DFT results

r2SCAN gives MgHfCuIn in P4mm an imaginary part of the dielectric constant due to interband transitions at 0.5 eV of 55, an imaginary part of the dielectric constant due to interband transitions at 0.75 eV of 55, an imaginary part of the dielectric constant due to interband transitions at 1 eV of 37, an imaginary part of the dielectric constant due to interband transitions at 1.25 eV of 25, an imaginary part of the dielectric constant due to interband transitions at 1.5 eV of 18 and an imaginary part of the dielectric constant due to interband transitions at 2 eV of 21.